Simulation summary

fragmentation of a free Rh(NH2) molecule into Rh⁺ + NH2⁻ by inelastic electron scattering / r2SCAN-D4//ωB97X-D3(BJ) (remark: not checked against measurements; an atom's spin-orbit lowering may be too small) / reaction threshold energy from thermochemistry at 0 K 9.75 eV
the gas-phase dissociative electron attachment e⁻ + MoO2Cl(OEt) → MoO2Cl⁻ + OEt / PBE0-D3(BJ)//ωB97X-D3(BJ) (remark: not checked against measurements; a ground state's spin is unsure; a structure keeps a stray imaginary mode) / reaction threshold energy from thermochemistry at 0 K 1.59 eV
the gas-phase ion-pair formation e⁻ + AlCl(OtBu) → AlCl⁻ + OtBu⁺ (rearranged) + e⁻ / PBE0-D3(BJ)//ωB97X-D3(BJ) (remark: not checked against measurements) / reaction threshold energy from thermochemistry at 0 K 8.52 eV
the gas-phase dissociative ionization e⁻ + CuCl(C2H4) → CuCl⁺ + C2H4 + 2 e⁻ / CCSD(T)//ωB97X-D3(BJ) (remark: not checked against measurements) / reaction threshold energy from thermochemistry at 0 K 11.94 eV
gas-phase dissociative ionization e⁻ + SnMe3(CH2Ph) → SnMe3 + CH2Ph⁺ + 2 e⁻ / PBE0-D3(BJ)//ωB97X-D3(BJ) (remark: not checked against measurements) / reaction threshold energy from thermochemistry at 0 K 9.70 eV
gas-phase dissociative ionization e⁻ + Et2S → CH3CHSCH2CH3 + H⁺ + 2 e⁻, parent molecule: diethyl sulfide / r2SCAN-D4//ωB97X-D3(BJ) (remark: not checked against measurements) / reaction threshold energy from thermochemistry at 0 K 17.25 eV
gas-phase dissociative ionization e⁻ + SiBr(OMe)2 → Si(OMe)2⁺ + Br + 2 e⁻ / ωB97M-V//ωB97X-D3(BJ) (remark: not checked against measurements) / reaction threshold energy from thermochemistry at 0 K 10.45 eV
S atom elimination from ZrS2 upon gas-phase electron capture to leave the ZrS⁻ anion / r2SCAN-D4//ωB97X-D3(BJ) (remark: not checked against measurements) / reaction threshold energy from thermochemistry at 0 K 3.90 eV
gas-phase EI fragmentation pathway C2F5Cl + e⁻ → CF2ClCF2 + F⁺ + 2e⁻, parent molecule: chloropentafluoroethane / PBE0-D3(BJ)//ωB97X-D3(BJ) / reaction threshold energy from thermochemistry at 0 K 22.55 eV
gas-phase dissociative ionization e⁻ + ZnMe(NC4H8) → ZnMe + NC4H8⁺ (rearranged) + 2 e⁻, ligand: pyrrolidino / PBE0-D3(BJ)//ωB97X-D3(BJ) (remark: not checked against measurements) / reaction threshold energy from thermochemistry at 0 K 8.05 eV
the gas-phase dissociative electron attachment e⁻ + Ta(NMe2) → Ta + NMe2⁻ / ωB97M-V//ωB97X-D3(BJ) (remark: not checked against measurements; an atom's spin-orbit lowering may be too small) / reaction threshold energy from thermochemistry at 0 K 2.94 eV
gas-phase dissociative electron attachment e⁻ + SiH2(OtBu) → SiH2 + OtBu⁻ / CCSD(T)//ωB97X-D3(BJ) (remark: not checked against measurements) / reaction threshold energy from thermochemistry at 0 K 1.91 eV